## gaseous TaCl5(NH3)⁻, doublet, anion of: amminepentachlorotantalum
ωB97X-D3(BJ) results
maximum Hirshfeld spin population on a single Cl atom: 0.06
Hirshfeld spin population of the ammine ligand: 0.02

## decomposition of adsorbed cyclo[C(CH2CH3)(SiH2)CHCHCHCH] to surface-bound ethylcyclopentadienyl and SiH2 on the ruthenium/silicon-terminated (110) face of CsCl-structured RuSi
rev-vdW-DF2 results
remark: this method missed its lab check
activation barrier relative to the adsorbed reactant: 1.01 eV